{"formula": "Mg₃Mn₂N₄", "sg": "C2/m, No. 12", "xc": "r²SCAN", "magnetic moment per atom [Bohr magnetons per atom]": 0.00}